Computed values

Al6Co5Cu [Cmmm, No. 65] was studied in PBEsol, where its bulk modulus B equals 178 GPa.
O15Sr5V4 [P-3m1, No. 164] was studied in PET-OMAD-S (machine-learned potential), where its bulk modulus B equals 130 GPa.
CuSbSr [P63/mmc, No. 194] was studied in PET-OMat-S (machine-learned potential), where its bulk modulus B equals 47 GPa.
Within PET-OMat-S (machine-learned potential), Co2PdNi [I-4m2] is found to have a bulk modulus B of 162 GPa.
Al3Cu7Ru2 [P3m1, No. 156] was studied in PBEsol, where its bulk modulus B equals 170 GPa.
C2TeY4 [R-3m, No. 166] was studied in PET-MAD-S 1.6 (machine-learned potential), where its bulk modulus B equals 62 GPa.
Mo [Im-3m, No. 229] was studied in LDA, where its bulk modulus B equals 290 GPa. In the lab, it shows a bulk modulus of 267 GPa.
AsS2SeTl3 [Cm, No. 8] was studied in LDA, where its bulk modulus B equals 32 GPa.
Ta3Nb3In2 [I4mm] was studied in r2SCAN, where its bulk modulus B equals 159 GPa.
Within SevenNet-0 (machine-learned potential), rock-salt CaO is found to have a bulk modulus B of 104 GPa. In the lab, it shows a bulk modulus of 112 GPa (298 K, isothermal).
Within PBEsol, CuOSeY [P4/nmm, No. 129] is found to have a bulk modulus B of 93 GPa.
BeAg2Cl4 [I-42m] was studied in GFN1-xTB (tight binding), where its bulk modulus B equals 26 GPa.
Within PBEsol, CaRhP [P213] is found to have a bulk modulus B of 101 GPa.
Ru3ScSn2 [P-3m1, No. 164] was studied in MACE-MPA-0 (machine-learned potential), where its bulk modulus B equals 182 GPa.
BrCa4SbTe2 [Cccm, No. 66] was studied in PET-MAD-S 1.6+D3(BJ) (machine-learned potential), where its bulk modulus B equals 37 GPa.
Within PET-OMAD-S (machine-learned potential), ordered Sn0.6Si0.2Ge0.2 [Imm2, No. 44] is found to have a bulk modulus B of 50 GPa.